Computed values

Hf1 O4 Si1 in I4_1/amd, Cu on the Si site (CuSi); HSE06 (remark: less sure for a partly filled d or f shell; the host's gap may be too narrow; this method missed its lab check); (+/0) CTL above the VBM 0.48 eV; (+/0) CTL below the CBM 6.76 eV; (0/−) CTL above the VBM 1.25 eV; (0/−) CTL below the CBM 6.00 eV; (−/2−) CTL above the VBM 2.86 eV; (−/2−) CTL below the CBM 4.39 eV